First-principles data

Hf2ZrCrN4 (Pmmm) by AM05 => average DOS within approximately ±0.4 eV of the Fermi level 0.387 states/eV per atom, spin polarization ratio near the Fermi energy 12.50 %, largest on-site spin moment 2.553 μB
Ca2Ag6Zn (P-3m1), Ni substituting for Ag, 1 in 18 by DFT-r2SCAN => average DOS within approximately ±0.4 eV of the Fermi level 0.374 states/eV per atom
ZrNbSi₂As₂ (P4mm), W-on-Zr substitution, substituted fraction x = 1/4 by DFT-r2SCAN => average DOS within approximately ±0.4 eV of the Fermi level 0.255 states/eV per atom
Zr₅Ga₂C₃ (C2/m) by r2SCAN+D3(BJ)-ATM => average DOS within approximately ±0.4 eV of the Fermi level 0.295 states/eV per atom